Calculated properties

Sr₂CN₂ClBr (space group Cm) / hybrid DFT (HSE06) / a-axis lattice constant: 9.785 Å / b lattice parameter: 4.313 Å / lattice constant c: 7.476 Å
WPtAu (100) (space group P4/nmm), slab thickness = 4.2 Å / hybrid DFT (HSE06) (remark: doubtful) / average DOS within approximately ±0.2 eV of the Fermi level: 0.395 states/eV per atom
Co4PtAl5 (space group P4/mmm) / DFT (r2SCAN) / formation energy per atom: -0.62 eV per atom
VPtS4 (space group C2/m), neutral S vacancy (next to 2 Pt and 1 V), 36-atom cell / r2SCAN+D3(BJ) / average outward relaxation of the first-neighbor shell around the defect: 0.032 Å / largest displacement of a host atom: 0.226 Å
VMo2TaS8 (space group Pmm2), neutral Mo vacancy (site 1 of 2), 24-atom cell, from the pure elements / r2SCAN+D3(BJ) / formation energy: 5.28 eV
beta-SrGeP₂O₈, Pb substituting for Ge (Pb_Ge), on 1 of 4 sublattice sites / DFT (PBEsol) / energy of substitution: 2.96 eV
2H-MoSe₂, Ru substituting for Mo (Ru_Mo), on 1 of 8 sublattice sites / r2SCAN+D3(BJ) / M_tot per cell: 2 μ_B / maximum atom-resolved spin moment: 0.693 μ_B
Sn₃Ge₇Si₆ (space group Cm), neutral Sn vacancy defect (Vac_Sn) (site 3 of 3), 32-atom supercell, elemental reference states / PET-MAD-S 1.6 (machine-learned potential) / formation energy: 1.64 eV
Pt12Pd3Ga (space group P4/mmm), neutral Pd vacancy (site 1 of 2), 32-atom cell / DFT (r2SCAN) / average DOS within approximately ±0.4 eV of the Fermi level: 1.101 states/eV per atom
Tl₂MnSiSe₄ (100) (space group I4̄2m), slab thickness = 4.0 Å / PBEsol+SOC (remark: not the ground state) / maximum atom-resolved spin moment: 4.238 μ_B / maximum absolute m_orb over all atomic sites: 0.020 μ_B
La₂Ru₃Ni (space group R3̄m), Sr substituting for La (Sr_La), on 1 of 8 sublattice sites / DFT (PBEsol) / energy of substitution: 1.32 eV
SrS₂O₆, Cl substituting for S (Cl_S) in a sheet, dopant: Cl, 12.5% / DFT (r2SCAN) / M_tot per cell: 1 μ_B / maximum atom-resolved spin moment: 0.137 μ_B
CuSe₂Cl (space group P2₁/c), atomically thin sheet, N = 3 layers / PBEsol+D3 / EA: 4.89 eV
Fr₂LiYAt₆ (space group I4/mmm), Te substituting for At (Te_At), on 1 of 18 sublattice sites / r2SCAN+D3(BJ) / energy of substitution: 1.95 eV
Y₄TaN₅ (110) (space group I4), slab thickness = 21.1 Å / HSEsol (remark: doubtful: it includes the strain energy of another functional's geometry) / specific surface energy: 2.00 J/m^2
Ti₂RhSi₂ (space group P4/mbm) / DFT (PBEsol) / calculated bandgap energy: 0.00 eV